First-principles data

compound; system; functional; remark; isotropic ⁷³Ge hyperfine coupling a [MHz]; axial ⁷³Ge hyperfine coupling b (A∥ = a + 2b) [MHz]
alpha-quartz germanium(IV) oxide; V_O-V_O associate, charge +1, spin 1/2, about C1 symmetry, nucleus: Ge with 2 O at 1.78 Å and 1 Ge at 2.56 Å, with the most spin; PBEsol on HSE06 geometries; "this charge is never the stable one; the isotropic part lacks core polarization"; -360; -18.9
wurtzite gallium mononitride; point defect Ge_N, charge +2, spin 3/2, about C3v symmetry, nucleus: Ge with 4 Ga at 2.39 to 2.41 Å, part of the defect and with the most spin; hybrid DFT (HSE06); the isotropic part lacks core polarization; 18.4; -0.14